Within r2SCAN+rVV10, HgGaTeI [P3m1] is found to have a hole mass (harmonic mean over directions) of 0.344 m_e.
Within HSE06+D3(BJ), Te5S [P1] is found to have a hole mass (harmonic mean over directions) of 0.165 m_e.
Within v2-sregTM, Cd2Zn2Hg2S3Se3 [Cm] is found to have a hole mass (harmonic mean over directions) of 0.208 m_e and a median energy of the optical transitions of 4.876 eV.
A 2D sheet of ordered GaTe0.5Se0.5 [Pnma] (1 ML) was studied in rVV10, where its hole mass (harmonic mean over directions) equals 2.097 m_e.